1. Nb diffusion along the [1-210] symmetric tilt boundary with a (10-11) boundary plane in hcp Ru: GGA-PBEsol (remark: the same calculation in r2SCAN missed its lab check) diffusion activation energy along [1-210], including any defect formation 4.08 eV, diffusion activation energy along [10-1-2], including any defect formation 4.83 eV, change in diffusion activation energy from bulk to boundary (direction of lowest activation energy) -1.26 eV, Q_gb − Q_v + E_seg (minimum over directions, E_seg < 0 for segregation) -1.68 eV
2. grain boundary diffusion of O along the Σ5 (210)[001] symmetric tilt grain boundary in fcc Cu: r²SCAN (remark: this method missed its lab check) diffusion activation energy along [001], including any defect formation 0.34 eV, diffusion activation energy along [1-20], including any defect formation 0.67 eV, change in diffusion activation energy from bulk to boundary (direction of lowest activation energy) -0.25 eV, Q_gb − Q_v + E_seg (minimum over directions, E_seg < 0 for segregation) -1.39 eV
3. S diffusion along the Σ9 (114)[1-10] symmetric tilt grain boundary in bcc Mo: r²SCAN (remark: this method missed its lab check) diffusion activation energy along [1-10], including any defect formation 1.32 eV
4. diffusion of tantalum along a Σ7 (321)[-111] symmetrical tilt grain boundary in face-centered cubic rhodium: r²SCAN (remark: this method missed its lab check) diffusion activation energy along [-111], including any defect formation 1.96 eV, diffusion activation energy along [1-45], including any defect formation 2.09 eV, change in diffusion activation energy from bulk to boundary (direction of lowest activation energy) -1.75 eV, Q_gb − Q_v + E_seg (minimum over directions, E_seg < 0 for segregation) -1.81 eV
5. Si migration along the Ti-terminated Al(111)/TiN(111) coincidence interface, 13:12 lattice match, 16.1° rotation, strains of -1.7% and -1.7% in TiN: r²SCAN (remark: this method missed its lab check; an idealized interface) diffusion activation energy along [-101], including any defect formation 1.54 eV, diffusion activation energy along [1-21], including any defect formation 1.54 eV
6. Cu migration along the Ti-terminated Rh(111)/TiN(111) coincidence interface, 16:13 lattice match, 13.9° rotation, strains of -0.4% and -0.4% in TiN: r²SCAN (remark: this method missed its lab check; an idealized interface; metastable, as the host can rebuild around the defect) diffusion activation energy along [-101], including any defect formation 3.25 eV, diffusion activation energy along [1-21], including any defect formation 3.25 eV, change in diffusion activation energy from bulk to boundary (direction of lowest activation energy) -0.19 eV, Q_gb − Q_v + E_seg (minimum over directions, E_seg < 0 for segregation) -0.38 eV
7. B GB diffusion in fcc Ir (along the Σ3(112)[1-10] STGB): r²SCAN (remark: this method missed its lab check) diffusion activation energy along [1-10], including any defect formation 1.07 eV, diffusion activation energy along [11-1], including any defect formation 3.59 eV, change in diffusion activation energy from bulk to boundary (direction of lowest activation energy) -1.33 eV, Q_gb − Q_v + E_seg (minimum over directions, E_seg < 0 for segregation) -2.92 eV
8. grain boundary diffusion of H in bcc Nb along the Σ5(210)[001] symmetric tilt boundary: RPBE (remark: the same calculation in r2SCAN missed its lab check) diffusion activation energy along [001], including any defect formation 0.20 eV, diffusion activation energy along [1-20], including any defect formation 0.30 eV, change in diffusion activation energy from bulk to boundary (direction of lowest activation energy) 0.05 eV, Q_gb − Q_v + E_seg (minimum over directions, E_seg < 0 for segregation) 0.00 eV
9. Bi diffusion along the coincidence interface of Rh(111) with O-terminated α-quartz SiO2(0001), matched at 13:4 surface cells, rotated by 13.9°, SiO2 strained by -1.5% and -1.5%: RPBE (remark: the same calculation in r2SCAN missed its lab check; an idealized interface) diffusion activation energy along [-101], including any defect formation 2.28 eV, diffusion activation energy along [1-21], including any defect formation 2.28 eV
10. O diffusion along the coincidence interface of Ru(0001) with N-terminated WC-type TaN(0001), matched at 16:13 surface cells, rotated by 13.9°, TaN strained by 2.2% and 2.2%: r²SCAN (remark: this method missed its lab check; an idealized interface) diffusion activation energy along [2-1-10], including any defect formation 2.62 eV, diffusion activation energy along [01-10], including any defect formation 2.62 eV, change in diffusion activation energy from bulk to boundary (direction of lowest activation energy) 1.48 eV, Q_gb − Q_v + E_seg (minimum over directions, E_seg < 0 for segregation) -0.62 eV
11. P diffusion along the coincidence interface of Cu(111) with Ta-terminated WC-type TaN(0001), matched at 4:3 surface cells, rotated by 30°, TaN strained by -0.6% and -0.6%: RPBE (remark: the same calculation in r2SCAN missed its lab check; an idealized interface) diffusion activation energy along [-101], including any defect formation 0.69 eV, diffusion activation energy along [1-21], including any defect formation 0.69 eV
12. B migration along the coincidence-lattice interface of Cu(111) with Si-terminated 3C-SiC(111), 13:9 lattice match, 13.9° rotation, strains of -1.4% and -1.4% in SiC: GGA-PBEsol (remark: the same calculation in r2SCAN missed its lab check; an idealized interface) diffusion activation energy along [-101], including any defect formation 1.43 eV, diffusion activation energy along [1-21], including any defect formation 1.43 eV, change in diffusion activation energy from bulk to boundary (direction of lowest activation energy) 0.45 eV, Q_gb − Q_v + E_seg (minimum over directions, E_seg < 0 for segregation) -0.56 eV
13. Ag diffusion along the coincidence interface of Cu(111) with bcc Ta(110), matched at 14:10 surface cells, rotated by 10.2°, Ta strained by 3.1% and -2.7%: GGA-PBEsol (remark: the same calculation in r2SCAN missed its lab check; an idealized interface) diffusion activation energy along [-101], including any defect formation 1.58 eV, diffusion activation energy along [1-21], including any defect formation 1.58 eV, change in diffusion activation energy from bulk to boundary (direction of lowest activation energy) -0.34 eV, Q_gb − Q_v + E_seg (minimum over directions, E_seg < 0 for segregation) -0.51 eV
14. O diffusion along the coincidence interface of Cu(111) with Ta-terminated trigonal Ta2N(0001), 13:9 lattice match, 13.9° rotation, strains of -1.2% and -1.2% in Ta₂N: RPBE (remark: the same calculation in r2SCAN missed its lab check; an idealized interface) diffusion activation energy along [-101], including any defect formation 1.37 eV, diffusion activation energy along [1-21], including any defect formation 1.37 eV, change in diffusion activation energy from bulk to boundary (direction of lowest activation energy) 0.91 eV, Q_gb − Q_v + E_seg (minimum over directions, E_seg < 0 for segregation) -1.67 eV
15. Si diffusion along the coincidence interface of Rh(111) with bcc Ta(110), 6:5 surface unit cells, twist angle 19.5°, in-plane strain in Ta of -0.4% and -2.4%: GGA-PBEsol (remark: the same calculation in r2SCAN missed its lab check; an idealized interface; metastable, as the host can rebuild around the defect; may depend on the cell's width) diffusion activation energy along [-101], including any defect formation 2.42 eV, diffusion activation energy along [1-21], including any defect formation 2.42 eV, change in diffusion activation energy from bulk to boundary (direction of lowest activation energy) -0.82 eV, Q_gb − Q_v + E_seg (minimum over directions, E_seg < 0 for segregation) -0.91 eV
16. Nb migration along the Ti-terminated Ir(111)/TiN(111) coincidence interface, 16:13 lattice match, 13.9° rotation, strains of 0.8% and 0.8% in TiN: RPBE (remark: the same calculation in r2SCAN missed its lab check; an idealized interface; metastable, as the host can rebuild around the defect) diffusion activation energy along [-101], including any defect formation 3.59 eV, diffusion activation energy along [1-21], including any defect formation 3.59 eV, change in diffusion activation energy from bulk to boundary (direction of lowest activation energy) -0.51 eV, Q_gb − Q_v + E_seg (minimum over directions, E_seg < 0 for segregation) -0.35 eV
17. C diffusion along the coincidence interface of Mo(110) with N-terminated wurtzite AlN(000-1), 6:5 lattice match, 19.5° rotation, strains of 1.4% and -0.6% in AlN: GGA-PBEsol (remark: the same calculation in r2SCAN missed its lab check; an idealized interface; some host atoms leave their sites in the lowest form) diffusion activation energy along [-111], including any defect formation 1.89 eV, diffusion activation energy along [1-12], including any defect formation 1.89 eV, change in diffusion activation energy from bulk to boundary (direction of lowest activation energy) 0.55 eV, Q_gb − Q_v + E_seg (minimum over directions, E_seg < 0 for segregation) -0.50 eV